Simulation summary

[r2SCAN] Ge in Fd-3m, Ge vacancy at the 90° Shockley partial, Burgers vector 1/6⟨112⟩, line along ⟨110⟩, glide plane (111), core structure: glide set, with the single-period reconstruction, one defect per 16.1 Å of line: distance from the dislocation core center to the most stable site, q = -1 = 1.6 angstrom, percentage excess in Voronoi volume, in the pristine core, at its preferred site in charge state -1 = -0.6 %
[r2SCAN] Si in Fd-3m, interstitial Si at the 90° Shockley partial, Burgers vector 1/6⟨112⟩, line along ⟨110⟩, glide plane (111), core structure: glide set, with the single-period reconstruction, one defect per 15.4 Å of line: distance from the dislocation core center to the most stable site, q = 0 = 0.8 angstrom, percentage excess in Voronoi volume, in the pristine core, at its preferred site in charge state 0 = 1.8 %